At the MACE-MPA-0+D3(BJ) (machine-learned potential) level, perovskite YGaO₃ (remark: without LO-TO splitting) shows a highest zone-center phonon of 657 cm-1.

At the PET-MAD-S 1.6 (machine-learned potential) level, rhombohedral HgIn₄P₄S (space group R3m) (remark: without LO-TO splitting) shows a highest zone-center phonon of 342 cm-1.

According to MACE-MPA-0 (machine-learned potential), monoclinic HfVO₄ (space group P2/c) (remark: without LO-TO splitting) has a highest zone-center phonon of 730 cm-1.

According to SevenNet-l3i5 (machine-learned potential), tetragonal Y₂HfP₃ (space group I4/mmm) (remark: without LO-TO splitting) has a highest zone-center phonon of 312 cm-1.

At the PET-OMat-S (machine-learned potential) level, orthorhombic Fe₅Pt₂PdNi₂ (space group Pmmm) (remark: without LO-TO splitting) shows a highest zone-center phonon of 262 cm-1.

At the Stillinger-Weber (force field) level, rhombohedral Hg₂Zn₃Se₄Te (space group R3m) (remark: without LO-TO splitting) shows a highest zone-center phonon of 317 cm-1.

At the PET-OMat-S (machine-learned potential) level, orthorhombic Nb₂WRuO₈ (space group Cmmm) (remark: without LO-TO splitting) shows a highest zone-center phonon of 835 cm-1.

At the MEAM (force field) level, monoclinic CoCu₇ (space group P2₁/m) (remark: without LO-TO splitting) shows a highest zone-center phonon of 237 cm-1.

According to PET-OMat-S (machine-learned potential), hexagonal Sc₄InC₂S (space group P6̄m2) (remark: without LO-TO splitting) has a highest zone-center phonon of 540 cm-1.

According to DFT (PBEsol), cubic Cs₂KRhCl₆ (space group Fm3̄m) (remark: without LO-TO splitting) has a highest zone-center phonon of 327 cm-1.

According to DFT (PBEsol), tetragonal Ti₃WRu₂ (space group P4/mmm) (remark: without LO-TO splitting) has a highest zone-center phonon of 349 cm-1.

According to DFT (PBEsol), orthorhombic Hf₂ZrO (space group Pnna) (remark: without LO-TO splitting) has a highest zone-center phonon of 428 cm-1.

According to DFT (PBEsol), cubic Fr₂NaInF₆ (space group Fm3̄m) (remark: without LO-TO splitting) has a highest zone-center phonon of 456 cm-1.

According to SevenNet-l3i5 (machine-learned potential), HfIn2 (space group I41/amd) (remark: without LO-TO splitting) has a highest zone-center phonon of 130 cm-1.

According to DFT (PBEsol), KAg2PSe4 (space group I-42m) (remark: without LO-TO splitting) has a highest zone-center phonon of 398 cm-1.

According to PET-OMat-S (machine-learned potential), V2PdAgS4 (space group P-3m1) (remark: without LO-TO splitting) has a highest zone-center phonon of 488 cm-1.